{"compound": "W2Zr2S6TeSe", "system": "sheet", "method": "PET-OMAD-S (machine-learned potential)", "energy of mixing from WZrS3Se and WZrS3Te as such sheets [meV/atom]": -1.500}